First-principles data

According to r2SCAN, a SrAg₃Sb₂(011̄2) slab (P3̄m1) has a work function φ of 4.6 eV.
At the r2SCAN level, a Fe₅Ga₂B₂(100) slab (Cmce) shows a work function φ of 4.3 eV.
At the r2SCAN level, a ThCo₂H₆(112̄2) slab (P6/mmm) shows a work function φ of 3.6 eV.
At the r2SCAN level, a Ca₂Pt₆Si₃(101̄0) slab (P6̄2m) shows a work function φ of 4.6 eV.